Calculated properties

Formula  Symmetry  System  Theory  Remark  Result
CuPd  Pm-3m  -  r²SCAN  -  Cu Bader charge (8 Pd, 6 Cu coordination) 0.25 e; Pd Bader charge (8 Cu, 6 Pd coordination) -0.25 e
zinc-blende GaAs  F-43m  As on Ga's site next to Cu on Ga's site, charge 0, atom: Cu with 4 As at 2.32 to 2.36 Å, part of the defect  r²SCAN  -  ground-state q_Bader(Cu) 0.19 e
cubic nickel disilicide  Fm3̄m  Cu diffusing by the vacancy mechanism, Ni-site substitutional–vacancy pair, vacancy also on the Ni site  r²SCAN  -  QTAIM (Bader) net atomic charge of Cu at the saddle point -0.60 e; μ(Cu) at the transition state 0 μB; saddle-point relaxation volume 7.3 Å³; minimum Cu-Si distance at the transition state 2.31 angstrom
Ir  Fm-3m  cleavage through a sheet of Cu on Ir sites in the (111) plane, 3.91 Cu per nm² or 1 per 4 primitive cells of the plane, neutral cell, cut between atomic planes 2.22 Å apart, with Cu on the relaxed surface after cleaving  r²SCAN  -  Bader charge on Cu 0.36 e; nearest Cu–Ir separation 2.72 angstrom; Cu height above the topmost host atom 0.11 angstrom
tetragonal intermetallic CuAu  P4/mmm  L1_0 ordered structure  r²SCAN  -  Cu Bader charge (8 Au, 4 Cu coordination) 0.34 e; Au Bader charge (8 Cu, 4 Au coordination) -0.34 e
bare Cu(111)  -  surface Cu atom (bonded to 9 Cu, and to C of the adsorbate; level with the adsorbate-free surface's top heavy atom; one of 3 alike) beside the adsorbed product of the step NMe2* → NMe* + CH3* (earlier: NMe2 is adsorbed alone), coverage 1.14 per nm²  r²SCAN on r²SCAN+rVV10 geometries  the product may have lower forms  Bader atomic charge q(Cu) in the electronic ground state 0.12 e; QTAIM charge of Cu in the presence of the core hole, including the hole's charge 0.62 e; max–min spread in initial-state Cu 2p3/2 chemical shifts among like atoms 0.08 eV